Simulation summary

crystal, functional, remark, Schottky barrier height for electrons [eV], Schottky barrier height for holes [eV]
Au2Ga/InGaP2(001) interface, r2SCAN with HSE06 band edges, this method failed its lab check, 1.03, 0.70